DFT results

crystal; symmetry; system; theory; result
AlSr2GeP; P2_1/m; -; DFT (r2SCAN); "a-axis length 7.556 angstrom; b 4.257 angstrom; cell length c 9.377 angstrom; ρ_calc 3.529 g/cc; mean NN distance 2.604 angstrom; angle between the a and c axes of the conventional cell 107.4 °"
GaNi6Fe; P4/mmm; neutral Ga vacancy, 32 atoms per supercell, pure elements as reference; PET-OMat-S (machine-learned potential); formation energy 2.77 eV